compound & space group & functional & result \\
\hline
Ti3Cu3Ga2 & Pmmm & DFT (r2SCAN) & ε′(633 nm) -0.18; imaginary relative permittivity (2nk) at 633 nm 18 \\
In4GeSb2Po & I-42m & r2SCAN+rVV10 & volume-specific absorption cross-section σ_abs/V of a small sphere in H₂O (400–700 nm) 9.9 μm²/μm³; volume-specific absorption cross-section σ_abs/V of a small sphere in H₂O (700–1350 nm) 2.0 μm²/μm³ \\